Q: What does HSE06 give for Hf2NbSi in P4/mmm?
A: The computed band gap is 0.0 eV.

Task: estimate the r2SCAN result for CrMo2Ir6Zn3 in #65.
Answer: atomic volume 14 Å3/atom